Crystal	Symmetry	Case	Theory	E_surf [J/m^2]
ZnMgO2	Pna2_1, orthorhombic	(100) surface plane, 14.1-Å-thick slab	MACE-MPA-0 (machine-learned potential)	1.10
IrCuO4	I41md	(110) surface, 4.4 Å film	MACE-MPA-0 (machine-learned potential)	0.57